First-principles data

Crystal  Space group  Theory  Directionally averaged hole effective mass (harmonic mean) [m_e]
orthorhombic Hf2KO6Sc  Amm2  RPBE  1.843
monoclinic Ga4N7Y3  C2/m  DFT (PBE)  0.575